Calculated properties

* TlAgInCl6 (C2): r²SCAN+rVV10 modulus of the Ag atomic spin moment with SO coupling 0.36 Bohr magnetons
* LiMnPu2O8 (Cmmm): r²SCAN+U modulus of the Mn atomic spin moment with SO coupling 3.27 Bohr magnetons, modulus of the Pu atomic spin moment with SO coupling 1.90 Bohr magnetons, modulus of the O atomic spin moment with SO coupling 0.11 Bohr magnetons, net spin magnetisation including spin-orbit coupling 7.77 μB per formula unit
* NpSrF6 (Fm-3m, no. 225): r²SCAN+U modulus of the Np atomic spin moment with SO coupling 2.46 Bohr magnetons, net spin magnetisation including spin-orbit coupling 2.88 μB per formula unit
* FeVHf (Imma, no. 74): r²SCAN modulus of the Hf atomic spin moment with SO coupling 0.17 Bohr magnetons, modulus of the V atomic spin moment with SO coupling 0.95 Bohr magnetons, modulus of the Fe atomic spin moment with SO coupling 2.05 Bohr magnetons, net spin magnetisation including spin-orbit coupling 0.48 μB per formula unit
* FeCePb2O6 (R3, no. 146): r²SCAN+U modulus of the Fe atomic spin moment with SO coupling 3.97 Bohr magnetons
* YbPdAs (P-62m): r²SCAN modulus of the Yb atomic spin moment with SO coupling 0.23 Bohr magnetons, net spin magnetisation including spin-orbit coupling 0.27 μB per formula unit
* Bi2NiZrO6 (P21/c): r²SCAN+U modulus of the Ni atomic spin moment with SO coupling 1.72 Bohr magnetons
* Ir5Fe4V4 (I4/m, no. 87): r²SCAN modulus of the V atomic spin moment with SO coupling 0.92 Bohr magnetons, modulus of the Fe atomic spin moment with SO coupling 2.92 Bohr magnetons, modulus of the Ir atomic spin moment with SO coupling 0.21 Bohr magnetons, net spin magnetisation including spin-orbit coupling 8.34 μB per formula unit
* TaCrGaC (P-3m1): r²SCAN modulus of the Cr atomic spin moment with SO coupling 2.10 Bohr magnetons
* Au2ThGd (Pmn21, no. 31): r²SCAN modulus of the Gd atomic spin moment with SO coupling 7.11 Bohr magnetons
* Mn2VTa (Pmma, no. 51): r²SCAN modulus of the Ta atomic spin moment with SO coupling 0.30 Bohr magnetons, modulus of the V atomic spin moment with SO coupling 1.61 Bohr magnetons, net spin magnetisation including spin-orbit coupling 0.50 μB per formula unit
* Pt2Pd3Fe2 (C2/m, no. 12): r²SCAN modulus of the Fe atomic spin moment with SO coupling 3.45 Bohr magnetons, modulus of the Pd atomic spin moment with SO coupling 0.26 Bohr magnetons, modulus of the Pt atomic spin moment with SO coupling 0.42 Bohr magnetons, net spin magnetisation including spin-orbit coupling 8.24 μB per formula unit
* Th3CeLa4N8 (R-3m, no. 166): r²SCAN modulus of the Ce atomic spin moment with SO coupling 0.68 Bohr magnetons
* CuPbAg2F8 (P-1, no. 2): r²SCAN modulus of the Ag atomic spin moment with SO coupling 0.46 Bohr magnetons, modulus of the Cu atomic spin moment with SO coupling 0.86 Bohr magnetons
* Ni6RhPt3 (P21/m): r²SCAN modulus of the Ni atomic spin moment with SO coupling 0.91 Bohr magnetons, modulus of the Rh atomic spin moment with SO coupling 1.00 Bohr magnetons, modulus of the Pt atomic spin moment with SO coupling 0.39 Bohr magnetons, net spin magnetisation including spin-orbit coupling 7.17 μB per formula unit
* ULa2S5 (Pnma, no. 62): r²SCAN modulus of the U atomic spin moment with SO coupling 1.74 Bohr magnetons, net spin magnetisation including spin-orbit coupling 1.88 μB per formula unit
* SnAlLa6 (P4/mmm, no. 123): r²SCAN modulus of the La atomic spin moment with SO coupling 0.28 Bohr magnetons, net spin magnetisation including spin-orbit coupling 2.65 μB per formula unit
* MoTl2F5 (C2/c, no. 15): r²SCAN+U modulus of the Mo atomic spin moment with SO coupling 1.73 Bohr magnetons
* Ir2RuFe (I4/mmm, no. 139): r²SCAN modulus of the Fe atomic spin moment with SO coupling 3.08 Bohr magnetons
* FePbO4 (P2/c, no. 13): r²SCAN+U modulus of the Fe atomic spin moment with SO coupling 3.30 Bohr magnetons
* TiRbI3 (C2/m, no. 12): r²SCAN+U+rVV10 modulus of the Ti atomic spin moment with SO coupling 1.69 Bohr magnetons
* SnPuRbSe3 (P21/m, no. 11): r²SCAN+rVV10 modulus of the Pu atomic spin moment with SO coupling 4.62 Bohr magnetons, net spin magnetisation including spin-orbit coupling 4.85 μB per formula unit
* PuCoCsCl6 (C2, no. 5): r²SCAN+U modulus of the Co atomic spin moment with SO coupling 2.69 Bohr magnetons, modulus of the Pu atomic spin moment with SO coupling 4.55 Bohr magnetons, net spin magnetisation including spin-orbit coupling 1.86 μB per formula unit
* TlCoS2O8 (C2/m, no. 12): r²SCAN+U modulus of the Co atomic spin moment with SO coupling 3.05 Bohr magnetons
* Pt2PdCr (P4/mmm, no. 123): r²SCAN modulus of the Cr atomic spin moment with SO coupling 2.78 Bohr magnetons
* KLiPaTe3 (Cmcm): r²SCAN+rVV10 modulus of the Pa atomic spin moment with SO coupling 0.98 Bohr magnetons
* Tl3Pt2Gd3 (P-62m, no. 189): r²SCAN modulus of the Gd atomic spin moment with SO coupling 7.05 Bohr magnetons
* TaMnMgO6 (P42nm, no. 102): r²SCAN+U modulus of the Mn atomic spin moment with SO coupling 2.52 Bohr magnetons, net spin magnetisation including spin-orbit coupling 2.00 μB per formula unit
* NpPaK2O6 (Fm-3m, no. 225): r²SCAN modulus of the Np atomic spin moment with SO coupling 1.70 Bohr magnetons, net spin magnetisation including spin-orbit coupling 1.88 μB per formula unit
* WAlBa2O6 (I4/mmm, no. 139): r²SCAN+U modulus of the W atomic spin moment with SO coupling 0.40 Bohr magnetons
* TiBeKTe3 (P21/m, no. 11): r²SCAN+rVV10 modulus of the Ti atomic spin moment with SO coupling 0.91 Bohr magnetons, net spin magnetisation including spin-orbit coupling 1.00 μB per formula unit
* Ir6RuCo (P4/mmm, no. 123): r²SCAN modulus of the Co atomic spin moment with SO coupling 2.00 Bohr magnetons